Simulation summary

According to DFT-PBEsol, O$_{4}$SiZr (space group No. 216) (in the GeSiO$_{4}$ lattice) has a mean distance to the closest neighbouring atom of 1.570 Å and an average Zr-site bond length (4 nearest neighbors) of 1.806 Å.

According to DFT (LDA), O$_{9}$Pb$_{3}$Ti$_{2}$Zr (space group No. 99) (+1% [001] uniaxial strain, lateral dimensions fixed) has a m$_{e}$* of 0.78 m₀.